Computed values

We ran PBEsol on HfO2: monoclinic HfO2 with 1 Si and 2 H added, and 1 Hf and 1 O removed, in charge state −2, structure ad9817 and found that its E − E_initial is -1.90 eV.

We ran PBEsol on Si: the Si(001) surface with 2 F and 1 Si added, structure fdf733 and found that its E − E_initial is -0.05 eV.